Calculated properties

PBE run on Mg4Sn3SiN8 (No. 156) (remark: doubtful: it includes the strain energy of another functional's geometry) finished: energy of mixing from MgSiN2 and MgSnN2 in the P3m1 structure = -5.407 meV/atom
PBE run on Mg4SnSi3N8 (P3m1) (remark: doubtful: it includes the strain energy of another functional's geometry) finished: energy of mixing from MgSiN2 and MgSnN2 in the P3m1 structure = -3.836 meV/atom